transition-state theory on ωB97M-V//r²SCAN+rVV10 gives H2 adsorbed on non-crystalline HfO2 with 6.7 OH nm⁻², on which O-H* + WF6 → O-WF5* + HF has taken place (in-plane cell area 1.19 nm²) (remark: not checked against measurements; one patch of a glass that a learned potential made; the precursor's own reaction is doubtful) a common logarithm of k_des in s⁻¹ for the molecularly adsorbed species leaving intact at 150 °C of 12.7, a common logarithm of k_des in s⁻¹ for the molecularly adsorbed species leaving intact at 250 °C of 12.9, a common logarithm of k_des in s⁻¹ for the molecularly adsorbed species leaving intact at 350 °C of 13.0 and a common logarithm of k_des in s⁻¹ for the molecularly adsorbed species leaving intact at 450 °C of 13.0.

transition-state theory on r²SCAN+rVV10 gives (tert-butylimido)tris(dimethylamido)tantalum adsorbed on a full inhibitor layer of (dimethylamino)trimethylsilane (bound by SiMe3(NMe2) → SiC5H14N* + ½ H2; 1.9 per nm²) on pristine Ru(0001) (in-plane cell area 1.57 nm²) (remark: not checked against measurements; with estimated vibrations) a common logarithm of k_des in s⁻¹ for the molecularly adsorbed species leaving intact at 150 °C of 11.9.

transition-state theory on r²SCAN+rVV10 gives bis(cyclopentadienyl)dimethylhafnium adsorbed on a full inhibitor layer of butanethiol (bound by BuSH → C4H9S* + ½ H2; 6.1 per nm²), less one molecule per cell, on bare W(110) (1.48 nm² cell) (remark: not checked against measurements; the reference layer relaxed to a lower form; with estimated vibrations) a common logarithm of k_des in s⁻¹ for the molecularly adsorbed species leaving intact at 150 °C of 12.3.

transition-state theory on rev-vdW-DF2//r²SCAN+rVV10 predicts that bis(ethylcyclopentadienyl)ruthenium adsorbed on a full inhibitor layer of butylphosphonic acid (bound by BuPO3H2 → PC4H10O3* + ½ H2; 5.4 per nm²), less one molecule per cell, on pristine Co(0001) (in-plane cell area 1.47 nm²) (remark: not checked against measurements; with estimated vibrations) has a common logarithm of k_des in s⁻¹ for the molecularly adsorbed species leaving intact at 150 °C of 11.5 and a common logarithm of k_des in s⁻¹ for the molecularly adsorbed species leaving intact at 250 °C of 12.8.

transition-state theory on ωB97M-V//r²SCAN+rVV10 predicts that methoxo(methyl)bis(methylcyclopentadienyl)hafnium adsorbed on 4H-SiC(0001), with one H on each top Si atom (0.98 nm² cell) (remark: not checked against measurements; on the hexagonally stacked one of this polytype's two terraces) has a common logarithm of k_des in s⁻¹ for the molecularly adsorbed species leaving intact at 150 °C of 9.9, a common logarithm of k_des in s⁻¹ for the molecularly adsorbed species leaving intact at 250 °C of 11.5 and a common logarithm of k_des in s⁻¹ for the molecularly adsorbed species leaving intact at 350 °C of 12.5.

transition-state theory on ωB97M-V//r²SCAN+rVV10 predicts that tetrakis(dimethylamido)molybdenum adsorbed on a full inhibitor layer of bis(dimethylamino)dimethylsilane (bound by SiMe2(NMe2)2 + H* → SiC4H12N* + C2H7N; 2.1 per nm²) on a-SiO2 with a surface OH coverage of 4.1 per nm² (in-plane cell area 1.45 nm²) (remark: not checked against measurements; one patch of a glass that a learned potential made; the slab has a lower form; with estimated vibrations) has a common logarithm of k_des in s⁻¹ for the molecularly adsorbed species leaving intact at 150 °C of 10.2, a common logarithm of k_des in s⁻¹ for the molecularly adsorbed species leaving intact at 250 °C of 11.9 and a common logarithm of k_des in s⁻¹ for the molecularly adsorbed species leaving intact at 350 °C of 12.9.

transition-state theory on rev-vdW-DF2//r²SCAN+rVV10 predicts that bis(ethylcyclopentadienyl)ruthenium adsorbed on a full inhibitor layer of butanethiol (bound by BuSH + NH2* → C4H9S* + NH3; 3.4 per nm²) on Si(100)-(2×1) with one Si–NH2 and one Si–H per dimer and all Si–NH2 sites along the same edge of the row (in-plane cell area 1.18 nm²) (remark: not checked against measurements; with estimated vibrations) has a common logarithm of k_des in s⁻¹ for the molecularly adsorbed species leaving intact at 150 °C of 12.2.

transition-state theory on optB88-vdW//r²SCAN+rVV10 predicts that tricarbonyl(trimethylenemethane)ruthenium adsorbed on a full inhibitor layer of butanoic acid (bound by nPrCOOH → C4H7O2* + ½ H2; 5.6 per nm²), less one molecule per cell, on TiN (100), bare (in-plane cell area 1.78 nm²) (remark: not checked against measurements; its electronic state is in doubt; with estimated vibrations) has a common logarithm of k_des in s⁻¹ for the molecularly adsorbed species leaving intact at 150 °C of 12.4.

transition-state theory on HSE06-D3(BJ)//r²SCAN+rVV10 gives H2 adsorbed on a full inhibitor layer of trimethoxy(propyl)silane (bound by Si(nPr)(OMe)3 + H* → SiC5H13O2* + CH4O; 2.0 per nm²) on amorphous WO3 with 4.1 OH/nm² (model of the native oxide on W) (in-plane cell area 1.46 nm²) (remark: r2SCAN+rVV10 missed its lab check on layers' densities and losses; one patch of a glass that a learned potential made) a common logarithm of k_des in s⁻¹ for the molecularly adsorbed species leaving intact at 150 °C of 12.8, a common logarithm of k_des in s⁻¹ for the molecularly adsorbed species leaving intact at 250 °C of 12.8, a common logarithm of k_des in s⁻¹ for the molecularly adsorbed species leaving intact at 350 °C of 12.8 and a common logarithm of k_des in s⁻¹ for the molecularly adsorbed species leaving intact at 450 °C of 12.7.

transition-state theory on optB88-vdW//r²SCAN+rVV10 predicts that HfCl4 adsorbed on a full inhibitor layer of imidazole (bound by imidazole → C3H3N2* + ½ H2; 6.1 per nm²) on pristine Cu(111) (in-plane cell area 1.48 nm²) (remark: not checked against measurements; with estimated vibrations) has a common logarithm of k_des in s⁻¹ for the molecularly adsorbed species leaving intact at 150 °C of 11.0, a common logarithm of k_des in s⁻¹ for the molecularly adsorbed species leaving intact at 250 °C of 12.1 and a common logarithm of k_des in s⁻¹ for the molecularly adsorbed species leaving intact at 350 °C of 12.8.

transition-state theory on optB88-vdW//r²SCAN+rVV10 gives H2O adsorbed on a full inhibitor layer of ethanol (bound by EtOH + OH* → C2H5O* + H2O; 3.4 per nm²) on amorphous MoO3 surface bearing 4.1 OH groups per square nanometer, a model of the native oxide on Mo metal (in-plane cell area 1.46 nm²) (remark: r2SCAN+rVV10 missed its lab check on layers' densities and losses; one patch of a glass that a learned potential made) a common logarithm of k_des in s⁻¹ for the molecularly adsorbed species leaving intact at 150 °C of 12.6.

transition-state theory on rev-vdW-DF2//r²SCAN+rVV10 gives Si2H6 adsorbed on Ge(100)-(2×1):H with one H per dimer atom (in-plane cell area 1.28 nm²) (remark: not checked against measurements) a common logarithm of k_des in s⁻¹ for the molecularly adsorbed species leaving intact at 150 °C of 12.7.